First-principles data

ScAsTe (Pnma) | Boltzmann equation in r²SCAN | proportion of the phonon thermal conductivity due to interband tunnelling at 300 K in r2SCAN: 3.61 % | ratio of κ_L in the most conductive direction to that in the least conductive at 300 K (Boltzmann transport, r²SCAN): 1.70 | lowest principal lattice thermal conductivity at 300 K from the phonon Boltzmann equation with r2SCAN force constants: 3.39 W/mK | average frequency-normalised phonon broadening at 300 K at the r2SCAN level: 1.1 % | average κ_L at 300 K (BTE, r2SCAN): 4.50 W/mK
Ca₅MnO₆ (C2/m) | r²SCAN, with a whole hole | σ_abs at the first O K-edge XAS peak (FCH): 1.331 Mb | position of the first O K-edge XANES peak (full core hole): 533.1 eV | O K-edge E_0 (first inflection, FCH): 532.5 eV | position of the most intense feature in the oxygen K-edge spectrum calculated with a full 1s hole: 533.1 eV
(310) Ag₂HgSI₂ surface (Cmc2₁) | r²SCAN+rVV10 | surface energy γ: 0.22 J/m^2
W₃Se₅S (C2/m) | r²SCAN+rVV10 | rigidity modulus: 38 GPa | E: 92 GPa
Sc₂Ni₂Zn (Immm) | r2SCAN meta-GGA | formation energy from the elements: -0.49 eV per atom
KLaSiSe4 (P21) | r2SCAN meta-GGA | magnetic moment per atom: 0.00 Bohr magnetons per atom
Hf4CoPt (I422) | r2SCAN meta-GGA | rigidity modulus: 25 GPa | E: 71 GPa
Cd2ZnS3 (Cc) | strained cells' levels (r²SCAN, without spin-orbit coupling) | deformation potential E_def of the valence band: 1.8 eV
LaZnSbO (P4/nmm), temperature: 300, mass of: Zn, mass: 107.9 | Boltzmann equation in r²SCAN, with Zn's mass set to 107.9 | coherence fraction κ_C/(κ_P + κ_C) at 300 K from r2SCAN BTE calculations with one element's mass modified: 3.49 % | four-phonon scattering fraction for heat-carrying modes at 300 K from the Boltzmann transport equation with r2SCAN and an altered atomic mass for one element: 13.6 % | phonon mean free path at 50% cumulative lattice thermal conductivity at 300 K (BTE, r2SCAN, one element's mass changed): 16.0 nm | BTE-calculated LTC along the a axis at 300 K using r2SCAN with one element assigned a different mass: 4.24 W/mK | κ_L along b at 300 K (r2SCAN, phonon BTE, modified mass for one element): 4.24 W/mK | c-axis lattice thermal conductivity at 300 K from the Boltzmann transport equation in r2SCAN with the atomic mass of one element altered: 1.34 W/mK
(110) BaAuSn surface (Imm2) | r2SCAN meta-GGA | work function φ: 2.53 eV
Cu₂ZnSiTe₄ (I4̄2m) | HSE06+D3 | volume per atom: 25.5 Å3/atom
Fe₅Co₆Ge (Immm) | r2SCAN meta-GGA | intermediate principal plasma energy normalized to the largest: 0.96 | solar-weighted absorptance of a planar surface: 39 % | T_vis (daylight, 200 nm thick film): 0.00 % | plasmonic quality factor −ε_1/ε_2 at 555 nm: 0.01 | 555 nm reflectivity: 54 % | difference in %R between polarizations (λ = 555 nm): 2 points
Ta₆W₅Ru (Immm) | r²SCAN+rVV10 | rigidity modulus: 106 GPa | E: 280 GPa
(010) Zr₆CuO surface (P1̄) | r2SCAN meta-GGA | work function φ: 3.36 eV
Bi₃AlS₆ (P2₁/m), temperature: 600, bands: hse06, carriers: holes, doping: 19 | phonons at Γ and the response to a field (r²SCAN+rVV10) | zero-frequency dielectric constant ε(0) given to AMSET: 40.4 | effective POP energy: 27 meV
BiSc₂O₂ (I4/mmm) | Meep, on r²SCAN | wire grid polarizer contrast ratio at 365 nm: 23.3 dB | transmittance of the wire-grid polariser at a wavelength of 365 nm: 67 %
LiBiSnTe₃ (P3m1) | r²SCAN+rVV10 | theoretical density: 6.54 g/cm^3 | formation energy ΔE_cp relative to the most competing phases: 15 meV atom⁻¹ | crystal binding energy relative to isolated atoms: 3.01 eV per atom
GeS2 (P42/nmc) | r²SCAN+D4 | bulk modulus B: 33 GPa; vs observed: GeS2 (amorphous): bulk modulus 13.5 GPa
Cu2ZnGeSe2S2 (C2) | HSE06+D3 | magnetic moment per atom: 0.00 Bohr magnetons per atom
(102) AgMg₂GaS₄ surface (I4̄2m) | r2SCAN meta-GGA | surface energy γ: 0.61 J/m^2
Ga4SnSb2Te (I-42m) | Boltzmann equation in r²SCAN+rVV10 | fractional contribution of intermode tunnelling to κ_ph at T = 300 K from the phonon Boltzmann equation in r2SCAN: 1.04 % | maximum-to-minimum directional phonon thermal conductivity ratio at 300 K from vdW-corrected r²SCAN: 1.11 | minimum over directions of the lattice thermal conductivity (LTC) at 300 K using r²SCAN with a dispersion correction: 13.39 W/mK | mean relative phonon linewidth at 300 K (dispersion-corrected r2SCAN): 0.7 % | average κ_L at 300 K (BTE, r2SCAN): 14.39 W/mK
(213̄4) Y₃ScO₆ surface (R3̄) | r²SCAN+rVV10 | valence band maximum below the vacuum level: 4.82 eV
Sc₂V₃O₈ (C2/m) | r2SCAN meta-GGA | formation energy from the elements: -3.06 eV per atom
PrCo3Ni2 (P6/mmm) | r2SCAN meta-GGA (remark: 4f moments left out) | magnetic moment per atom: 0.95 Bohr magnetons per atom